Simulation summary

zinc oxide (I-43m, #217)
functional: DFT-HSE06
calculated Eg: 3.0 eV
lab value: ZnO (hexagonal, P63mc): band gap 3.3 eV

Ir2LaBa4LiO12 (R-3m, #166)
functional: DFT-HSE06
calculated Eg: 1.8 eV

AlMn3As3 (P3m1, #156)
functional: r2SCAN+rVV10
calculated Eg: 0.0 eV

MgGaAlSnAs4 (Pc)
functional: DFT-HSE06
calculated Eg: 1.4 eV